First-principles data

Formula, Case, Functional, Remark, ¹H A-tensor principal component of least magnitude [MHz], Intermediate-magnitude principal value of the ¹H hyperfine tensor [MHz], Largest-magnitude principal value of the ¹H hyperfine tensor [MHz]
theta-Al2O3, "complex formed by a Mg atom occupying an Al lattice site and H in an interstitial position (Mg_Al–H_i), charge +1, spin 1/2, on the Al site with 6 O at a mean 1.93 Å, about C1 symmetry, nucleus: H with 1 O at 0.98 Å, part of the defect, 3.67 Å from the atom with the most spin", HSE06, "HSE06, which gave the structure, may spread the hole too far", -1.14, -1.34, 2.57